Computed values

Formula, Case, Functional, Interatomic distance between the reacting titanium and chlorine atoms at the transition state [Å], Interatomic distance between the reacting chlorine and ruthenium atoms at the transition state [Å]
bare Ru(0001) surface, "reaction TiCl4 → TiCl3* + Cl* at a full inhibitor layer of aniline (bound by aniline → C6H6N* + ½ H2; 1.9 per nm²), 1.57 nm² supercell", r²SCAN+rVV10, 2.86, 2.46